{"compound": "TiSTe", "system": "two-dimensional (2D) nanosheet", "method": "PBEsol", "density of states within about 0.2 eV of the Fermi level [states/eV per atom]": 0.441}
{"compound": "Zn4Mn3Fe", "space_group": "No. 123", "method": "PBEsol", "density of states within about 0.2 eV of the Fermi level [states/eV per atom]": 0.634, "spin polarisation near the Fermi level [%]": -40.94, "largest spin moment on one atom [μB]": 2.806}